Computed values

With rev-vdW-DF2, we obtain for NH3 surface species on an Al3Ti(110) slab with aluminum termination a shortest N–Al bond length between adsorbate and surface of 2.10 Å and a r(N–H) within the adsorbate of 1.03 Å.
With DD-RSH-CAM, we obtain for interstitial Mg in alpha-AlF3 (space group R-3c) (remark: a lower state may be missing; the guest may have taken a host atom's site; the host's gap may be too wide; this method missed its lab check) a (2+/0) defect level above the top of the valence band of 11.44 eV and a (2+/0) defect level below the bottom of the conduction band of 4.08 eV.